DFT results

When tetragonal Sc2Si3N4O3 (P-421m, #113) is calculated with LDA (remark: doubtful: it includes the strain energy of another functional's geometry), the heat of formation is -2.4 eV per atom.
When monoclinic Ni3CoGe2Si2 (Pm, #6) is calculated with PBE (remark: doubtful: it includes the strain energy of another functional's geometry), the heat of formation is -0.4 eV per atom.
When In2Ga3N5 (C2) is calculated with PET-MAD-S 1.6 (machine-learned potential), the heat of formation is -0.4 eV per atom.
We ran MACE-MPA-0+D3(BJ) (machine-learned potential) on a sheet of Bi3SbSeTe5 (Cm) (1 layer) and found that its heat of formation is -0.2 eV per atom.
When ZrSiGeO6 (P2) is calculated with PBE (remark: doubtful: it includes the strain energy of another functional's geometry), the heat of formation is -2.5 eV per atom.
When wurtzite aluminium phosphide is calculated with PBEsol, the heat of formation is -0.6 eV per atom. In the lab, AlP (F-43m) shows a formation enthalpy of -39.8 kcal/mol (298 K).
We ran PBEsol on rhombohedral GaAlInScO6 (R3, #146) and found that its heat of formation is -2.5 eV per atom.
We ran PBE on rhombohedral rhodium sesquioxide (Rh2O3) (R-3c, #167) (remark: doubtful) and found that its heat of formation is -0.7 eV per atom. Measurements on Rh2O3 (phase not stated) find a formation enthalpy of -91.5 kcal/mol (298 K).
We ran PBEsol on trigonal SnGa4Ba (P3m1, #156) and found that its heat of formation is -0.3 eV per atom.
When trigonal Mg3HgS2Se2 (P3m1, #156) is calculated with r²SCAN, the heat of formation is -1.2 eV per atom.
We ran r2SCAN+rVV10 on orthorhombic Ti2PbCaO5S (Amm2, #38) and found that its heat of formation is -2.7 eV per atom.
We ran PBEsol on tetragonal Co2CaAs2 (I4/mmm, #139) and found that its heat of formation is -0.6 eV per atom.